{"compound": "polar o-HfO2 co-doped on the cation sublattice with Sc (12.5%) and Ta (12.5%)", "system": "stress-free, one quasi-random Hf24Sc4Ta4O64 cell, uniform polarization reversal with oxygen crossing the cation planes, through Pbcm", "method": "DFT-r2SCAN", "remark": "not checked against measurements", "switching barrier [meV per formula unit]": 167.9, "energy of the reversed state relative to the start, with the dopants left in place [meV per formula unit]": 1.0, "spontaneous polarization (half the charge switched along c) [μC/cm²]": 69.9}
{"compound": "Lu-doped wurtzite Al0.83Sc0.17N with Lu on 12.5% of cation sites", "system": "stress-free, one quasi-random Al34Sc8Lu6N48 cell, uniform polarization reversal through the layered hexagonal structure", "method": "r2SCAN+rVV10", "remark": "not checked against measurements", "switching barrier [meV per formula unit]": 125.4, "energy of the reversed state relative to the start, with the dopants left in place [meV per formula unit]": -0.3, "spontaneous polarization (half the charge switched along c) [μC/cm²]": 112.0}
{"compound": "Ga-doped polar orthorhombic Hf0.5Zr0.5O2 (Pca2₁) with Ga on 6.25% of cation sites and charge-compensating vacancies on 1.56% of O sites", "system": "(111) film at +1% biaxial strain, one quasi-random Hf15Zr15Ga2O63 cell, lowest unconstrained path found for polarization reversal in 32 formula units", "method": "DFT-PBEsol", "remark": "not checked against measurements", "switching barrier [meV per formula unit]": 30.1}
{"compound": "polar orthorhombic (Pca21) HfO2 with Y on 6.25% of the cation sites and Ta on 6.25% of the cation sites", "system": "stress-free, one quasi-random Hf28Y2Ta2O64 cell, lowest unconstrained path found for polarization reversal in 32 formula units", "method": "DFT (LDA)", "remark": "not checked against measurements", "switching barrier [meV per formula unit]": 56.4}
{"compound": "wurtzite Al0.67Sc0.33N with Ge on 6.25% of the cation sites and compensating vacancies on 2.08% of the cation sites", "system": "stress-free, one quasi-random Al28Sc16Ge3N48 cell, uniform polarization reversal through the layered hexagonal structure", "method": "DFT (LDA)", "remark": "not checked against measurements", "switching barrier [meV per formula unit]": 64.6, "energy of the reversed state relative to the start, with the dopants left in place [meV per formula unit]": -0.9, "spontaneous polarization (half the charge switched along c) [μC/cm²]": 107.5}
{"compound": "Yb-doped wurtzite AlN with Yb on 4.17% of cation sites", "system": "stress-free, one quasi-random Al46Yb2N48 cell, lowest unconstrained path found for polarization reversal in 48 formula units", "method": "DFT-r2SCAN", "remark": "not checked against measurements", "switching barrier [meV per formula unit]": 81.6}
{"compound": "polar orthorhombic (Pca21) Hf0.5Zr0.5O2", "system": "stress-free, one quasi-random Hf16Zr16O64 cell, lowest unconstrained path found for polarization reversal in 32 formula units", "method": "HSE06 on r2SCAN+rVV10 geometries", "remark": "not checked against measurements", "switching barrier [meV per formula unit]": 67.8}
{"compound": "polar o-phase of HfO2 (space group Pca2_1) doped with Mo at 6.25% of cation sites and charge-balanced by vacancies on 3.12% of cation sites", "system": "stress-free, one quasi-random Hf29Mo2O64 cell, lowest unconstrained path found for polarization reversal in 32 formula units", "method": "DFT (LDA)", "remark": "not checked against measurements; the saddle is unconfirmed", "switching barrier [meV per formula unit]": 43.8}
{"compound": "wurtzite AlN alloyed with Zn and Zr at 8.33% and 8.33% of the cation sites, respectively", "system": "stress-free, one quasi-random Al40Zn4Zr4N48 cell, uniform polarization reversal through the layered hexagonal structure", "method": "DFT-r2SCAN", "remark": "not checked against measurements", "switching barrier [meV per formula unit]": 199.5, "energy of the reversed state relative to the start, with the dopants left in place [meV per formula unit]": 1.1, "spontaneous polarization (half the charge switched along c) [μC/cm²]": 124.9}
{"compound": "polar orthorhombic (Pca21) Hf0.5Zr0.5O2 with Lu on 6.25% of the cation sites and Ta on 6.25% of the cation sites", "system": "stress-free, one quasi-random Hf14Zr14Lu2Ta2O64 cell, uniform polarization reversal through the tetragonal structure", "method": "DFT-r2SCAN", "remark": "not checked against measurements", "switching barrier [meV per formula unit]": 57.0, "energy of the reversed state relative to the start, with the dopants left in place [meV per formula unit]": -3.2, "spontaneous polarization (half the charge switched along c) [μC/cm²]": 51.7}
{"compound": "B-doped polar orthorhombic HfO2 (Pca2₁) with B on 6.25% of cation sites and charge-compensating vacancies on 1.56% of O sites", "system": "stress-free, one quasi-random Hf30B2O63 cell, lowest unconstrained path found for polarization reversal in 32 formula units", "method": "r2SCAN+rVV10", "remark": "not checked against measurements", "switching barrier [meV per formula unit]": 65.3}
{"compound": "Ba-doped polar orthorhombic ZrO2 (Pca2₁) with Ba on 3.12% of cation sites and charge-compensating vacancies on 1.56% of O sites", "system": "(001) film at 0% biaxial strain, one quasi-random Zr31BaO63 cell, lowest unconstrained path found for polarization reversal in 32 formula units", "method": "HSE06 on r2SCAN+rVV10 geometries", "remark": "not checked against measurements", "switching barrier [meV per formula unit]": 37.8}